First-principles data

- (001)-oriented polar orthorhombic Hf0.5Zr0.5O2 (space group Pca2_1) between short-circuited (110)-oriented tungsten electrodes, 8 cation planes thick, ordered alloy, bcc W strained to fit the film, abrupt single-domain model, polarization counted from cubic fluorite, with 1 O added for each outermost cation at its top interface, polarized away from the top interface: PBEsol on r2SCAN+rVV10 geometries (remark: not checked against measurements) E_⊥ in the film (normal to the film plane, negative if opposing P) -1.0 MV/cm
- (001)-oriented polar orthorhombic Hf0.5Zr0.5O2 (space group Pca2_1) between short-circuited (110)-oriented molybdenum electrodes, 8 cation planes thick, ordered alloy, bcc Mo strained to fit the film, abrupt single-domain model, polarization counted from cubic fluorite, with Ti in place of all the outermost cations at its top interface, polarized toward the top interface: TASK on r2SCAN+rVV10 geometries (remark: not checked against measurements) E_⊥ in the film (normal to the film plane, negative if opposing P) 1.8 MV/cm